Calculated properties

Compound	Symmetry	Case	Method	Remark	Overall reaction energy per atom removed [eV]
HfF4(-111) facet	-	reaction Hf* + 4 F* + 3 Al(CH3)3(g) → Hf vacancy + HfF(CH3)3(g) + 3 AlF(CH3)2(g) at a top Hf atom (originally bonded to 6 F), 1.78 nm² cell	ωB97M-V//r2SCAN+rVV10	r2SCAN+rVV10 missed its lab check on which materials etch	3.63
(01-12) surface of α-AlF3 at its hexacoordinate site	-	reaction Al* + 3 F* + N2H4(g) → Al vacancy + AlF3(N2H4)(g) at a top Al atom (originally bonded to 6 F), 1.92 nm² cell	RPBE//r2SCAN+rVV10	not checked against measurements	1.86
fluorinated (110) surface of rutile SnO2 bearing 9.3 F atoms per nm²	-	reaction Sn* + 4 F* + 4 CH3OH(g) → Sn vacancy + Sn(OCH3)4(g) + 4 HF(g) at a top Sn atom (originally bonded to 5 O and 1 F), 1.29 nm² cell	r2SCAN+rVV10	this method missed its lab check on which materials etch; sensitive to the slab's thickness	7.21
ZnF2(110) with one added ZnF2 unit	-	reaction Zn* + 2 F* + 2 SiBr4(g) → ZnBr2(g) + 2 SiFBr3(g) at the added Zn atom (originally bonded to 5 F), 1.65 nm² cell	RPBE//r2SCAN+rVV10	r2SCAN+rVV10 missed its lab check on which materials etch	-1.75
bulk CaF2	Fm-3m	etch reaction CaF2(s) + CO(g) → CaF2(CO)(g)	rev-vdW-DF2//r2SCAN+rVV10	only r2SCAN+rVV10 has a lab check's verdict	3.77
CoCl2(10-14) with a single CoCl2 unit added	-	reaction Co* + 2 Cl* + 2 CH3OH(g) → Co(OCH3)2(g) + 2 HCl(g) at the added Co atom (originally bonded to 4 Cl), 1.49 nm² cell	r2SCAN+rVV10	this method missed its lab check on which materials etch	2.85
surface-fluorinated monoclinic ZrO2(-111) (F coverage: 18.0 atoms/nm²)	-	reaction Zr* + 4 F* + 3 CH3SH(g) → Zr vacancy + ZrF(SCH3)3(g) + 3 HF(g) at a top Zr atom (originally bonded to 6 F; already out on the surface, 6.4 Å from its lattice site), in a rebuilt form of the surface, 1.33 nm² cell	RPBE//r2SCAN+rVV10	r2SCAN+rVV10 missed its lab check on which materials etch; the surface has many rebuilt forms, and lower ones may exist; the surface is metastable, as it has a lower form	3.87
bulk Al2O3	R-3c	etch reaction 1/2 Al2O3(s) + 3 HCl(g) + 2 N2H4(g) → AlCl3(N2H4)2(g) + 1.5 H2O(g)	rev-vdW-DF2//r2SCAN+rVV10	only r2SCAN+rVV10 has a lab check's verdict	-1.34
CaO bulk phase	Fm-3m	etch reaction CaO(s) + 2 HCl(g) + pyridine(g) → CaCl2(py)(g) + H2O(g) (py = pyridine)	r2SCAN+rVV10	-	-0.33
CuCl2 bulk phase	C2/m	etch reaction CuCl2(s) + 2 CH3SH(g) → Cu(SCH3)2(g) + 2 HCl(g)	RPBE//r2SCAN+rVV10	only r2SCAN+rVV10 has a lab check's verdict	0.51
fivefold-coordinated site on GaF3(01-12)	-	reaction Ga* + 3 F* + 2 H2(g) → Ga vacancy + GaH2F(g) + 2 HF(g) at a top Ga atom (originally bonded to 5 F), 2.01 nm² cell	r2SCAN+rVV10	this method missed its lab check on which materials etch	5.81
amorphous HfOF2	-	reaction Hf* + 4 F* + NH3(g) → Hf vacancy + HfF4(NH3)(g) at a top Hf atom (originally bonded to 6 F), 1.39 nm² cell	ωB97M-V//r2SCAN+rVV10	not checked against measurements; one site of one small amorphous model	1.95
bulk SnF4	I4/mmm	etch reaction SnF4(s) + Hacnac(g) → SnF3(acnac)(g) + HF(g) (acnac = 4-iminopent-2-en-2-olate)	r2SCAN+rVV10	-	1.42
Fe(110) with a single adatom	-	reaction Fe* + CH3COOH(g) → Fe(CH3COO)(g) + 0.5 H2(g) at the added Fe atom (originally bonded to 4 Fe), 1.44 nm² cell	RPBE//r2SCAN+rVV10	not checked against measurements	2.60
ScF3 bulk phase	Pm-3m	etch reaction ScF3(s) + CF3COOH(g) → ScF2(CF3COO)(g) + HF(g)	r2SCAN+rVV10	-	3.40
AgCl(100)	-	reaction Ag* + Cl* + THF(g) → Ag vacancy + AgCl(THF)(g) at a top Ag atom (originally bonded to 4 Cl), 1.81 nm² cell	RPBE//r2SCAN+rVV10	not checked against measurements; the whole slab distorted, so it may not be the real surface	0.30
amorphous ZrF4	-	reaction Zr* + 4 F* + 2 Ga(NMe2)3(g) → Zr vacancy + ZrF2(NMe2)2(g) + 2 GaF(NMe2)2(g) at a top Zr atom (originally bonded to 6 F), 1.39 nm² cell	ωB97M-V//r2SCAN+rVV10	r2SCAN+rVV10 missed its lab check on which materials etch; one site of one small amorphous model	3.92
BaF2(111)	-	reaction Ba* + 2 F* + SiH4(g) → Ba vacancy + BaHF(g) + SiH3F(g) at a top Ba atom (originally bonded to 7 F), 1.48 nm² cell	HSE06-D3(BJ)//r2SCAN+rVV10	r2SCAN+rVV10 missed its lab check on which materials etch	7.09